Within SevenNet-0 (machine-learned potential), Hf substituting for Li in LiGa3 (Pm-3m) (1 in 8) is found to have an energy of substitution of -0.64 eV. Al3Ga5As8 (Cm, monoclinic) was studied in PBE, where its m_e* equals 0.05 m_e. KNaPt4Se3S3 (Cm) was studied in HSE06, where its calculated energy gap equals 1.75 eV. Within r2SCAN+rVV10, a neutral Ni-site vacancy (V_{Ni}) (site 5 of 5) in Mn3Co2Ni7 (P2/m, monoclinic) (pure-element reservoirs, 24-atom supercell) (remark: doubtful: it includes the strain energy of another functional's geometry) is found to have a defect formation energy of 2.11 eV. Within PBE, the (111) surface of Au (Im-3m) (8.6 Å film) is found to have a density of states within about 0.2 eV of the Fermi energy of 0.390 states/eV per atom. An In-on-Sn substitution (In_{Sn}) (site 1 of 2) in K2SnGeSb2 (P3m1, trigonal) (1-in-8 replacement) was studied in r2SCAN, where its energy of substitution equals 0.55 eV. Within r2SCAN+rVV10, Li substituting for C (site 1 of 2) in graphite (C) (P63/mmc) (3.57% Li) (remark: doubtful: the cell's symmetry or starting geometry may have kept it from a lower structure) is found to have a lattice parameter a of 2.502 Å, a c-axis length of 6.681 Å, an average nearest-neighbor distance at the 3-coordinate dopant site of 1.705 Å and a relative variation of the volume per atom of 3.779 %. Within PBE+D3(BJ), the (110) surface of zinc-blende GaAs (F-43m) (14.2 Å film) is found to have an electron affinity (EA) of 4.14 eV. Experiment gives it an electron affinity of 4.07 eV (single crystal, (110) face, photoelectric threshold minus gap). The (11-20) face of GaAlAsSb (P3m1, trigonal) (6.3 Å slab) was studied in r2SCAN, where its electron affinity (EA) equals 4.56 eV. The (0001) face of CO2 (P3_121, trigonal) (6.1 Å slab) was studied in PBEsol, where its IP equals 9.18 eV. Within GLLB-SC, Sn2GeSeTe2 (P3m1, trigonal) is found to have a calculated energy gap of 0.64 eV. Within r2SCAN, an O-on-N substitution (O_{N}) in TiMoN2 (P-6m2, hexagonal) (1-in-18 replacement) (remark: doubtful: it includes the strain energy of another functional's geometry) is found to have an energy of substitution of -1.15 eV. Within PET-OMAD-S (machine-learned potential), the (11-20) face of Nb2CSb MAX phase (5.0 Å slab) is found to have a surface energy per unit area of 2.00 J/m2. Within PBEsol, LaAlO3 (I4/mcm, tetragonal) (remark: doubtful: it includes the strain energy of another functional's geometry) is found to have an enthalpy of formation of -3.41 eV/atom. Measurements on LaAlO3 (perovskite, R-3c) find a formation enthalpy of -1801.6 kJ/mol, or -3.7345 eV/atom (298 K). Ca2MgCdN2I2 (Cmm2, orthorhombic) was studied in PBEsol (remark: doubtful), where its hole effective mass m_h* harmonically averaged over directions equals 2.015 m_e. The (100) surface of VS (Pnma) (5.8 Å film) was studied in PBEsol (remark: doubtful: the gap is so narrow that the bands may be crossed or inverted), where its calculated energy gap equals 0.05 eV. Within PET-OMAD-S (machine-learned potential), Al7InP4As2Sb2 (Cm, monoclinic) is found to have a compression modulus of 66 GPa. The neutral C interstitial (C_{i}) in cubic ReO3 (Pm-3m, cubic) (32-atom supercell, Re-rich conditions) was studied in PET-OMat-S (machine-learned potential), where its defect formation energy equals 3.06 eV. Within PBE+D3(BJ), As4S2Se2Br3Cl (Pm) is found to have a m_e* of 0.35 m_e. Within LDA, a Cl-on-O substitution (Cl_{O}) in antifluorite K2O (1-in-8 replacement) (remark: doubtful) is found to have a total magnetic moment per cell of 0.000 Bohr magnetons and a maximum local spin moment of 0.000 Bohr magnetons. A neutral In-site vacancy (V_{In}) (4-fold site) in In3Te4 (Fd-3m, cubic) (28-atom supercell, In-rich conditions) was studied in PBE (remark: doubtful: it includes the strain energy of another functional's geometry), where its defect formation energy equals -0.24 eV. A neutral Se-site vacancy (V_{Se}) (site 2 of 3) in NbMoSe3Te (P3m1, trigonal) (pure-element reservoirs, 24-atom supercell) was studied in r2SCAN+D3(BJ), where its defect formation energy equals 2.63 eV. Within optB88-vdW, the (0001) face of hcp Cu (12.3 Å slab) is found to have a calculated energy gap of 0.00 eV. Measurements on bulk Cu (Fm-3m) find a band gap of 0 eV (a metal, no gap). Within GFN1-xTB (tight binding), Al substituting for Pb in PbTi3O8 (Cmmm) (1 in 4) is found to have a calculated largest gap near E_F of 1.561 eV and a calculated highest occupied to lowest unoccupied eigenvalue gap of 0.000 eV. The (100) face of ScBSe3 (I-4m2, tetragonal) (7.2 Å slab) was studied in LDA (remark: doubtful: it includes the strain energy of another functional's geometry), where its surface energy per unit area equals 0.54 J/m2. Within PBEsol, the (100) surface of Pd2SnGe (Pmn21) (3.6 Å film) is found to have a calculated energy gap of 0.00 eV. AgIn (C2/m, monoclinic) was studied in vdW-DF-C09, where its density of states within about 0.2 eV of the Fermi energy equals 0.328 states/eV per atom and its mean Fermi speed equals 11.94 10⁵ m/s. The (11-20) face of Ag2PdSn (P3m1, trigonal) (6.1 Å slab) was studied in PBEsol (remark: doubtful), where its density of states within about 0.2 eV of the Fermi energy equals 0.486 states/eV per atom. Within PBE, Ga2PN (P-4m2) is found to have an energy relative to the composition-weighted average of GaP and GaN in their F-43m forms of 229.2 meV/atom. Within optB88-vdW, the (001) face of InScO3 (C2/m, monoclinic) (13.1 Å slab) is found to have an electron affinity (EA) of 4.07 eV. Within LDA, TiSi (Cmmm, orthorhombic) is found to have an enthalpy of formation of -0.60 eV/atom. When TiSi (Pnma) is measured, the formation enthalpy is -39.2 kcal/mol (298 K). A slab model of the (111) surface of MgCd3 (≈10 Å thick, Cd → In substitution at the outermost Cd sites) was studied in PBE (remark: doubtful), where its density of states within about 0.2 eV of the Fermi energy equals 0.358 states/eV per atom.